Computed values

## Y3Pt12Sb (space group P4/mmm)
DFT (r2SCAN) results
imaginary part of the interband dielectric function at 3 eV: 20
imaginary part of the interband dielectric function at 5 eV: 10

## C6H6ClNO2 (space group P21/c)
r2SCAN+rVV10 results
2p-projected electron count per C site in the occupied bands: 2.6
barycentre of the filled part of the C 2p band referenced to the valence band edge E_v: -5.44 eV
1s-projected electron count per H site in the occupied bands: 0.6
barycentre of the filled part of the H 1s band referenced to the valence band edge E_v: -6.15 eV
2p-projected electron count per O site in the occupied bands: 4.4
barycentre of the filled part of the O 2p band referenced to the valence band edge E_v: -4.05 eV

## RbPaNpO₆ (space group Imma)
hybrid DFT (HSE06) results
calculated VBM–CBM gap: 3.77 eV

## La₂IrPdSi₄ (space group Amm2), Ir-193 Mossbauer data
DFT (r2SCAN) results
δ(Ir) relative to metallic Ir: 0.78 mm/s

## Y₃Cu₆Ga₅ (space group Immm)
DFT (r2SCAN) results
formation enthalpy: -0.47 eV/atom

## Rb₇EuFe₆O₂(PO₄)₈ (space group P1̄)
r2SCAN+U results
nearest-neighbour P–O distance: 1.52 angstrom
nearest-neighbour Fe–O distance: 1.89 angstrom
nearest-neighbour Eu–O distance: 2.28 angstrom
nearest-neighbour Rb–O distance: 2.78 angstrom

## BaFe₂Nb₂(PO₄)₆ (space group P2₁/c)
hybrid DFT (HSE06) results
calculated smallest direct gap: 4.05 eV

## TlMnFeS3 (space group P-1)
DFT (r2SCAN) results
magnitude of the Mn spin magnetic moment with spin-orbit coupling: 3.90 Bohr magnetons
magnitude of the Fe spin magnetic moment with spin-orbit coupling: 3.24 Bohr magnetons